{"compound": "(001)-oriented Ta₂Rh₂In surface", "space_group": "I4/mmm, tetragonal", "system": "8.4 Å slab", "method": "TM", "work function Φ [eV]": 4.59}
{"compound": "Y6CuSe3S2", "space_group": "C2/m", "system": "(010) surface, 17.8 Å film", "method": "DFT-r2SCAN", "work function Φ [eV]": 2.62}
{"compound": "HfW2TiO8", "space_group": "Imm2", "system": "(100) surface, 10.1 Å film", "method": "DFT-r2SCAN", "work function Φ [eV]": 4.11}
{"compound": "(112̄0)-oriented Mn₂Co₂SiGe surface", "space_group": "P6̄m2, hexagonal", "system": "4.0 Å slab", "method": "DFT-r2SCAN", "remark": "doubtful", "work function Φ [eV]": 4.62}